DFT results

MnAu2 (I4/mmm) was studied in PBEsol (remark: doubtful: it relaxed to a cell whose proportions differ from the given one's by over 8%), where its net magnetic moment μ equals 1.31 μB/atom. When it is measured, the saturation moment per atom is 1.16 μB (in a saturating field, field-induced ferromagnetic state, above 20 kOe). chalcopyrite copper aluminum ditelluride was studied in PET-OMAD-S (machine-learned potential), where its atomic volume equals 27.0 Å3/atom. Within optB88-vdW, NbVN (P31m) is found to have an E_form of -1.03 eV per atom. Ge5C (P21) (+4.5% [010] uniaxial strain) was studied in HSE06 (remark: doubtful), where its energy difference ΔE with respect to the unstrained lattice equals 6.734 meV atom⁻¹.